Within r²SCAN, ScInPo<sub>2</sub> in P-3m1 is found to have a bulk modulus B of 32 GPa.

Within PBEsol, Na<sub>2</sub>ZrSO<sub>6</sub> in R-3 is found to have a bulk modulus B of 166 GPa.

CoPt<sub>4</sub>Cu<sub>3</sub> in P3m1 was studied in EAM (force field), where its bulk modulus B equals 186 GPa.

Within MACE-MPA-0 (machine-learned potential), Ti<sub>5</sub>In<sub>4</sub>Si in P4/mmm is found to have a bulk modulus B of 102 GPa.

Within SevenNet-l3i5 (machine-learned potential), InGaMgSe4 in R3m is found to have a bulk modulus B of 24 GPa.

PtNi<sub>2</sub>Sn<sub>4</sub> in R-3m was studied in SevenNet-l3i5 (machine-learned potential), where its bulk modulus B equals 100 GPa.

Within PBEsol, Co<sub>2</sub>PtAl<sub>3</sub> in Cmmm is found to have a bulk modulus B of 196 GPa.

Within PBEsol, InGeP in R3m is found to have a bulk modulus B of 43 GPa.

Within HSE06, CaZn<sub>2</sub>O<sub>3</sub> in Immm (same cell size and shape as SrZn<sub>2</sub>O<sub>3</sub>) is found to have a bulk modulus B of 103 GPa.

Pb3CdSSe3 in Cm was studied in r²SCAN, where its bulk modulus B equals 52 GPa.

Ca2HfBiO6 in R3 was studied in MACE-MPA-0 (machine-learned potential), where its bulk modulus B equals 123 GPa.

Within PBEsol, Ni5Si2 in C2/c (remark: doubtful: it relaxed to a cell whose proportions differ from the given one's by over 8%) is found to have a bulk modulus B of 221 GPa.

Sc<sub>2</sub>ZrCo<sub>3</sub> in P4/mmm was studied in LDA (remark: doubtful), where its bulk modulus B equals 151 GPa.

NbAuIn in P63/mmc was studied in PBEsol, where its bulk modulus B equals 156 GPa.

Ba<sub>2</sub>BiBr in R-3m was studied in PBEsol, where its bulk modulus B equals 22 GPa.

Within PBEsol, KYbBr<sub>3</sub> in Pm-3m is found to have a bulk modulus B of 25 GPa.